{"formula": "orthorhombic Ti2GeSi3", "sg": "C222, no. 21", "case": "neutral Ti vacancy (VTi) (site 3 of 3), 24-atom cell", "xc": "r2SCAN meta-GGA", "mean density of states in a window of roughly ±0.4 eV centred on EF [states/eV per atom]": 0.418}
{"formula": "orthorhombic Mg4S2SeTe", "sg": "Imma, no. 74", "case": "As substituting for S (AsS) (site 1 of 2), 1 in 8", "xc": "revTPSS", "computed largest spacing between adjacent energy levels near the Fermi level [eV]": 0.722, "computed electronic gap between occupied and empty levels [eV]": 0.000}
{"formula": "rhombohedral Ba2PCl", "sg": "R-3m, no. 166", "case": "(11-20)-oriented surface, 6.9 Å film", "xc": "DFT (PBE)", "remark": "doubtful: it includes the strain energy of another functional's geometry", "surface energy per unit area [J/m²]": 0.6}
{"formula": "rhombohedral Hf2CoCuGe2", "sg": "R3m, no. 160", "case": "(11-20)-oriented surface, 8.2 Å film", "xc": "HSE06 hybrid DFT", "remark": "doubtful: the step to a band edge, which was taken from another method's bands, may not hold here", "computed smallest direct gap [eV]": 0.378}
{"formula": "HfZr2CN2", "sg": "P3m1", "case": "neutral Hf vacancy, 24-atom cell", "xc": "LAK", "mean density of states in a window of roughly ±0.4 eV centred on EF [states/eV per atom]": 0.175}
{"formula": "rock salt YbTe", "case": "(0 0 1)-oriented surface, 12.5 Å film", "xc": "r2SCAN meta-GGA", "vacuum work function [eV]": 2.9}
{"formula": "cubic Ba2ZrSnO6", "sg": "Fm-3m, no. 225", "xc": "optB88-vdW", "enthalpy of mixing ΔH_mix from the Pm-3m end members BaZrO3 and BaSnO3 [meV atom⁻¹]": -27.64}
{"formula": "AuCuSn2", "sg": "P-3m1", "xc": "DFT (PBE)", "mean density of states in a window of roughly ±0.2 eV centred on EF [states/eV per atom]": 0.339, "average vF [10⁵ m/s]": 11.05, "G_Hill [GPa]": 26.68, "Hill-averaged Young's modulus [GPa]": 71.71, "elastic constant C11 [GPa]": 102.3, "elastic constant C12 [GPa]": 67.80}
{"formula": "hexagonal Ca2SbBr", "sg": "P-6m2, no. 187", "xc": "HSE06@PBE", "computed band gap [eV]": 2.0}
{"formula": "trigonal ScIn3Al2N6", "sg": "P3m1, no. 156", "case": "S substituting for N (SN) (next to 3 Al and 1 In), 1 in 24", "xc": "HSE06 hybrid DFT", "remark": "doubtful", "total spin moment per cell [Bohr magnetons]": 0.000, "largest local magnetic moment (spin contribution) [Bohr magnetons]": 0.000}
{"formula": "CaAl2Si2", "sg": "P-3m1", "xc": "PBE+D3", "mean density of states in a window of roughly ±0.4 eV centred on EF [states/eV per atom]": 0.134}
{"formula": "HfZrO4", "sg": "Pmmn", "case": "(010) surface, 5.3 Å film", "xc": "PBE0@PBE", "VBM depth below vacuum [eV]": 6.1}
{"formula": "A15 Nb3Ge", "sg": "Pm-3n", "case": "As substituting for Ge, 1 in 8", "xc": "r2SCAN meta-GGA", "remark": "doubtful: the average over energy may be far from the value at the Fermi level itself, and can even change the other way", "mean density of states in a window of roughly ±0.4 eV centred on EF [states/eV per atom]": 0.995}
{"formula": "vacancy-ordered double perovskite Cs2PbCl6", "case": "Sb substituting for Pb (SbPb), 1 in 4", "xc": "PBE+D3(BJ)", "ΔE_sub [eV]": -0.4}
{"formula": "InGa2AlO6", "sg": "Cm", "case": "neutral O vacancy (next to 1 Al, 2 Ga and 1 In), 30-atom cell, from the pure elements", "xc": "DFT (PBEsol)", "E_form [eV]": 3.7}
{"formula": "orthorhombic YRe2SiB", "sg": "Cmcm, no. 63", "xc": "DFT (PBE)", "computed band gap [eV]": 0.0}